Simulation summary

Si–C bond-breaking reaction of Si(OH)3-CH2SiH3 (a cluster modeling SiC or SiCO) with OH⁻ in water, 6 further explicit waters, etchant at 1 mol/L, associative path; PBE0-D3(BJ)/SMD//B3LYP-D4 (remark: this method missed its lab check; B3LYP-D4 and ωB97M-V disagree, so the saddle may be misplaced); ΔG‡(25 °C, largest rise from reactants or any earlier minimum): 116.5 kJ/mol; log10 of the Eyring rate constant per bond (s⁻¹) at 25 °C and 1 M etchant: -7.6
the aqueous cleavage of the Si-H bond of Si(SiH3)2(OH)-H (a cluster model of silicon) by HF2⁻, 3 further explicit waters, etchant at 1 mol/L, associative path; PBE0-D3(BJ)/SMD//B3LYP-D4 (remark: this method missed its lab check); ΔG‡(25 °C, largest rise from reactants or any earlier minimum): 57.9 kJ/mol; log10 of the Eyring rate constant per bond (s⁻¹) at 25 °C and 1 M etchant: 2.6